We ran HSE06 on r2SCAN+rVV10 geometries on rock salt Al0.75Sc0.25N with In on 2.08% of the cation sites (stress-free, one quasi-random Al35Sc12InN48 cell) (remark: the same calculation in r2SCAN+rVV10 missed its lab check) and found that its energy difference from the wurtzite phase, E − E_wurtzite is 179.9 meV per formula unit.

We ran LDA on rescaled PBEsol geometries on the step along [1-10] on the (110) surface of Cu (space group Fm-3m) (unreconstructed, one layer high, from the vicinal (7 7 -1) surface with terraces 12.5 Å wide) (remark: rough, as it depends on the slab's thickness; such dipoles came out smaller than the few measured ones) and found that its step dipole per period along the edge (positive values lower the work function) is -0.026 D.

When the gas-phase reaction GeMe4 + H2S → GeMe3(SH) + CH4 is calculated with transition-state theory on ωB97M-V//PBE0-D3(BJ) (remark: not checked against measurements; the barrier from the reactants' complex may be much higher), the log10(k_obs/s⁻¹) under pseudo-first-order conditions, 100 Pa co-reactant, 200 °C is -19.5, the log10(k_obs/s⁻¹) under pseudo-first-order conditions, 100 Pa co-reactant, 300 °C is -15.5 and the log10(k_obs/s⁻¹) under pseudo-first-order conditions, 100 Pa co-reactant, 400 °C is -12.6.

When diffusion of interstitial B in tungsten disilicide (space group I4/mmm) (at the highest saddle for diffusion in three dimensions, B next to 2 Si and 2 W, host Si displaced off the lattice sites) is calculated with r2SCAN, the partial charge on boron from Bader analysis is -1.23 e and the QTAIM atomic basin volume of B is 9.8 Å^3.

We ran transition-state theory on r2SCAN+rVV10 on (1,3-cyclohexadiene)(p-cymene)ruthenium adsorbed on a full inhibitor layer of acetylacetone (enol) (bound by Hacac → C5H7O2* + ½ H2; 2.5 per nm²), less one molecule per cell, on bare Ru(0001) slab (1.57 nm² cell, gas at 10 Pa) (remark: not checked against measurements; with estimated vibrations) and found that its log10 θ_mol,eq (fractional, non-reactive) at 250 °C is -5.8.

When a Zn atom (neighbours O at 1.93, 2.10 and 2.13 Å; H at 1.62 Å; nearest metal Zn at 2.87 Å; 1.62 Å from the defect) at an O vacancy holding two H (charge +2; as one H on metal and a hydroxyl; the missing O was bonded to 3 Zn; nearest metals Zn at 1.8 Å, Zn at 2.2 Å, Zn at 2.5 Å, Zn at 3.2 Å and In at 3.7 Å) in melt-quenched amorphous InGaZnO4 (quench rate 270 K/ps) is calculated with r2SCAN ΔSCF (remark: not checked against measurements; a learned potential made the glass; without the cell's charged background, about 0.2 eV higher per unit of positive charge), the XPS chemical shift ΔE_b of the Zn 2p level relative to its mean in the defect-free film is 0.82 eV.

When the reaction P-O + HCl → P-Cl + H-O of one molecule with one P-O bond in PSG with a 1:8 P:Si atomic ratio (modeled as Si32P4O74) (at one 1.6 Å bond picked for a low transition state, with the attacked P bonded to 4 O, and the leaving O to 2 P at an angle of 133° to the bond) is calculated with r2SCAN+rVV10 (remark: the glass is a bond-switching model; other bonds change too; the highest of 2 saddles; rough, as the saddle's unstable mode wasn't resolved; a higher saddle may lie on the way), the transition-state ΔZPE with respect to the free molecule and the bare glass is 0.12 eV.

We ran RPBE//rev-vdW-DF2 on the reaction Ti(N(CH3)2)Cl* → Ti(N(CH3)2)* + Cl* on Al-terminated γ-TiAl(110) (remark: this method puts whole depositions too far uphill; may include the slab's own magnetism) and found that its reaction energy E_rxn, non-interacting separate adsorbates is 1.00 eV.

We ran r2SCAN+rVV10 on H2O adsorbed on hydroxylated monoclinic ZrO2(001), with 7.5 bridging OH per nm² (coverage 0.93 per nm², intact) and found that its distortion energy of the surface on adsorption is 0.34 eV, its deformation energy of the adsorbate is 0.02 eV, its interaction energy of the strained adsorbate and surface in the distortion/interaction analysis is -1.30 eV, its nonlocal dispersion contribution to the adsorption energy is -0.15 eV, its ΔE_ZPE on adsorption is 0.12 eV and its top harmonic vibrational wavenumber of the adsorbate is 3653 cm⁻¹.

We ran ωB97M-V without VV10//ωB97X-D3(BJ) on gaseous ZrF4(NCMe) (name: (acetonitrile)tetrafluorozirconium) (remark: not checked against measurements) and found that its mean static electronic polarizability volume α′ is 9.76 Å^3.

When the reaction Ta((CH3)3CN)(N(CH3)2)3(g) + 2 SiHCl3(g) → TaSi2(s) + CH3C(CH2)CH3(g) + 2 CH3NCH2(g) + 2 HCN(g) + 3/2 H2(g) + 6 HCl(g) is calculated with rev-vdW-DF2 (remark: this method missed its lab check, putting depositions too far uphill), the electronic energy change of the reaction, ΔE is 11.21 eV, the ΔG_rxn (200 °C, each gas at 1 bar) is 3.62 eV, the ΔG_rxn (300 °C, each gas at 1 bar) is 2.27 eV and the ΔG_rxn (400 °C, each gas at 1 bar) is 0.92 eV.

We ran PBE0-D3(BJ)//ωB97X-D3(BJ) on the dissociation of gaseous Fe(CO)3(PH3) into Fe(CO)2(PH3) and CO (remark: not checked against measurements; a ground state's spin is unsure) and found that its D_0 is 1.56 eV.

We ran r2SCAN + T-matrix and Boltzmann transport on Zr on Ga's site in alpha-Ga2O3 (space group R-3c) (charge +1, no free-carrier scattering, 1e20 defects/cm³) (remark: this method missed its lab check on dopants that give free carriers) and found that its average mass-only phonon-defect scattering rate at 1.5 THz is 0.025 ns⁻¹, its average mass-only phonon-defect scattering rate at 2 THz is 0.094 ns⁻¹, its average mass-only phonon-defect scattering rate at 3 THz is 0.86 ns⁻¹, its average mass-only phonon-defect scattering rate at 4 THz is 6.2 ns⁻¹, its average mass-only phonon-defect scattering rate at 6 THz is 6.8 ns⁻¹ and its average mass-only phonon-defect scattering rate at 8 THz is 8.0 ns⁻¹.

When an ordered monolayer of the carboxylic acid C13H23F3O2 (R-COOH → RCOO* + H*, R = 12,12,12-trifluorododecyl, H* on a surface anion) on pristine α-Al2O3(0001) (3.41 molecules per nm², 2 per cell) is calculated with r2SCAN+rVV10 on rev-vdW-DF2 geometries (remark: this kind of calculation missed its lab check; such changes were mostly too negative), the work function shift relative to the uncoated surface, from the vacuum potential step in the absence of band bending is 0.49 eV.

When B on Si's site next to S on Si's site in diamond cubic Si (space group Fd-3m) (charge 0, C3v symmetry, local vibrational mode: the only one, 2-fold degenerate) is calculated with RPBE at r2SCAN's lattice, the vibrational wavenumber in the harmonic approximation using a cell with 64 sites and a single k point is 712 cm⁻¹.

We ran harmonic transition-state theory on rev-vdW-DF2 on the bond scission of adsorbed BH2Br that gives BH2* and Br* on molybdenum (111) (remark: this method missed its lab check on barriers; no saddle, as the path falls straight to the products; a reactant or product has no intact minimum) and found that its 300 °C reverse rate constant per site at unit coverages, log10(k/s⁻¹) is -2.5.

When the reaction Al(dmap)Cl* → AlCl* + dmap* on Al-terminated θ-CuAl2(001) (dmap: 1-dimethylamino-2-propoxide) is calculated with harmonic transition-state theory on optB88-vdW//rev-vdW-DF2 (remark: the same calculation in rev-vdW-DF2 missed its lab check on barriers; DFT didn't follow the whole path), the log10 of the forward rate coefficient in s⁻¹ at 200 °C is 0.6, the log10 of the forward rate coefficient in s⁻¹ at 300 °C is 2.7, the log10 of the forward rate coefficient in s⁻¹ at 400 °C is 4.2 and the 300 °C reverse rate constant per site at unit coverages, log10(k/s⁻¹) is 6.8.

When the gas-phase DEA channel SnH3(SH) + e⁻ → SnH3⁻ + SH is calculated with CCSD(T)//ωB97X-D3(BJ) (remark: not checked against measurements), the thermodynamic threshold (T = 0 K) is 1.20 eV.

When O-site N in amorphous In-Zn mixed oxide ([In]:[Zn] = 1:1) (at an O site originally bonded to Zn at 1.97 Å, In at 2.17 Å, In at 2.17 Å, In at 2.22 Å, Fermi level at the conduction band minimum, against ½N2 and ½O2) is calculated with HSE06 (remark: a learned potential made the glass; not checked against measurements, and a related check on crystals missed; a single hole may be bound too weakly; one site in one model), the ΔE_f (charge 0) is 5.09 eV.

We ran ωB97M-V//r2SCAN+rVV10 with a CCSD(T) cluster correction on the reaction SiMe3(NMe2) → SiMe3* + NMe2* (opening one of the surface's Si-O bonds; SiMe3(NMe2) = (dimethylamino)trimethylsilane) on SiO2 (amorphous, Si-CH3 surface density 4.1/nm²) (1.45 nm² cell) (remark: not checked against measurements; may include the release of crowding strain; one patch of a glass that a learned potential made; the slab may have a lower form) and found that its reaction energy with the products still adsorbed, referenced to the separated reactants is 0.78 eV.

When the gas-phase electron-impact dissociative ionization InF3(C2H4) + e⁻ → C2H4⁺ + InF3 + 2e⁻ is calculated with r2SCAN-D4//ωB97X-D3(BJ) (remark: not checked against measurements), the thermodynamic threshold (T = 0 K) is 10.97 eV.

We ran PBEsol on r2SCAN geometries on an extra Be atom in amorphous TaN (relaxed from the largest voids, mean over sites) (remark: the same calculation in r2SCAN missed its lab check; a learned potential made the glass; single hops understate the barrier to diffusion) and found that its lowest single-hop migration barrier is 1.24 eV and its insertion energy at the transition state of the easiest hop, with respect to bulk Be is 0.61 eV.

When gaseous FeI(CO) (name: carbonyliodoiron) is calculated with binary-encounter-Bethe (BEB) theory on Hartree-Fock orbitals with an ωB97M-V threshold (remark: not checked against measurements; Hartree-Fock's electronic state may differ from DFT's), the 10 eV total electron ionisation (EI) cross-section is 0.119 Å², the 12 eV total electron ionisation (EI) cross-section is 1.03 Å², the 15 eV total electron ionisation (EI) cross-section is 2.68 Å², the 20 eV total electron ionisation (EI) cross-section is 4.98 Å², the 30 eV total electron ionisation (EI) cross-section is 8.06 Å² and the 50 eV total electron ionisation (EI) cross-section is 10.3 Å².

We ran ωB97M(2)//PBE0-D3(BJ) on the gas-phase reaction Mg(acac)2(AsH3) → Mg(acac)2 + AsH3 (acac: acetylacetonato) (remark: not checked against measurements; a ligand is only loosely held) and found that its bond dissociation enthalpy, ΔH_298 is 10.8 kJ/mol.

We ran r2SCAN on MnP-type molybdenum monoarsenide (space group Pnma) (axes b < a < c) and found that its cell length a is 6.041 Å, its lattice parameter b is 3.381 Å and its unit-cell edge length c is 6.371 Å.

When Ga1 Mg3 Ni2 (space group Fd-3m) (r2SCAN structure) is calculated with r2SCAN, the mean Fermi velocity v_F is 5.54 ×10⁵ m/s.

When a freestanding 0.45-nm-thick (112)-oriented thin film of tantalum arsenide (space group I41md) (4 atomic layers, unlike faces with the top one Ta-terminated) is calculated with r2SCAN (remark: not checked against measurements), the energy per atom relative to the bulk crystal at 0 K is 0.682 eV per atom and the excess energy per unit nominal surface area at 0 K is 1.41 J m⁻².

When cadmium replacing gold at the intrinsic stacking fault on the (111) plane in gold (space group Fm-3m) is calculated with r2SCAN (VASP) (remark: not checked against measurements), the segregation energy at the site closest to the fault plane (negative = bound) is -0.040 eV.

We ran ωB97M-V without VV10//ωB97X-D3(BJ) on gaseous InMe2(acac) (name: (acetylacetonato)dimethylindium) and found that its μ_tot is 1.76 D.

When gaseous ZnCl2(NH2Me) is calculated with PBE0-D3(BJ), the d(Zn-Cl), centre to ligand is 2.129 Å, the d(Zn-N), centre to ligand is 2.100 Å, the IAO partial charge of the central Zn atom is 1.37 e and the atoms-in-molecules (AIM) charge of the central Zn atom is 1.13 e.

When the reaction [CH3O]* + HfCl4 → Cl* + [CH3O]HfCl3 at a full inhibitor layer of trimethoxy(propyl)silane (bound by Si(nPr)(OMe)3 → SiC5H13O2* + CH3O*; 1.7 per nm²) on pristine (100) surface of TiN (1.78 nm² cell) is calculated with r2SCAN+rVV10 (remark: not checked against measurements; from a constrained structure, not a true saddle; the top may be a constrained point on the way into the layer), the E_TS − E(separated reactants) is -0.45 eV.

We ran harmonic transition-state theory on RPBE//rev-vdW-DF2 on the reaction Si2* → 2 Si* on Si-terminated Mo3Si(110) and found that its log10 of the forward rate coefficient in s⁻¹ at 200 °C is 8.0, its log10 of the forward rate coefficient in s⁻¹ at 300 °C is 8.8, its log10 of the forward rate coefficient in s⁻¹ at 400 °C is 9.4 and its 300 °C reverse rate constant per site at unit coverages, log10(k/s⁻¹) is 9.1.